| formula | symmetry | functional | specific surface energy [J/m²] |
|---|---|---|---|
| orthorhombic Sb4Se3S3(010) surface | Pmc21 | r²SCAN+rVV10 | 0.39 |